Crystal & Symmetry & Case & Method & Remark & Mean density of states in a window of roughly ±0.4 eV centred on E$_{F}$ [states/eV per atom] \\
\hline
CaPt$_{7}$Sb$_{2}$P$_{2}$ & I4/mmm, tetragonal & point defect Sb$_\text{Pt}^{×}$ (6-fold site), supercell of 24 atoms & r²SCAN & doubtful: the average over energy may be far from the value at the Fermi level itself, and can even change the other way & 0.349 \\